HfO2(001) (monoclinic, aminated, 3.8 bridging NH2 + 3.8 bridging OH per nm²), Mo atom (bonded to 2 O and 2 Cl, and to O of the surface) of intact adsorbed MoO2Cl2, coverage = 0.95/nm2; r²SCAN+rVV10 (remark: the surface is metastable, as it has a lower form); shortest bond length Mo-O 1.68 Å; longest bond length Mo-O 1.71 Å; shortest bond length Mo-Cl 2.29 Å; longest bond length Mo-Cl 2.63 Å; bond length Mo-O (to the surface) 1.98 Å; height above the adsorbate-free surface's top heavy atom 1.5 Å